Simulation summary

* amorphous TiO2 with 4.1×10¹⁴ OH/cm², reaction O-[C6H11]* + MoO2Cl2 → O-MoOCl2(O[C6H11])* at a full inhibitor layer of 3-hexyne (bound by hexyne + H* → C6H11*; 2.7 per nm²), simulation cell cross-section 1.46 nm²: r2SCAN+rVV10 (remark: an unconfirmed saddle; one patch of a glass that a learned potential made) reacting C-O distance at the transition state (shorter of two) 1.33 Å, reacting C-O distance at the transition state (longer of two) 1.72 Å, reacting Mo-O distance at the transition state 2.08 Å
* amorphous MoO3 with 4.1 OH/nm² (model of the native oxide on Mo), reaction O-[C6H11]* + MoO2Cl2 → O-MoOCl2(O[C6H11])* at a full inhibitor layer of 3-hexyne (bound by hexyne + H* → C6H11*; 2.7 per nm²), simulation cell cross-section 1.46 nm²: r2SCAN+rVV10 (remark: one patch of a glass that a learned potential made) reacting C-O distance at the transition state (shorter of two) 1.33 Å, reacting C-O distance at the transition state (longer of two) 1.85 Å, reacting Mo-O distance at the transition state 3.52 Å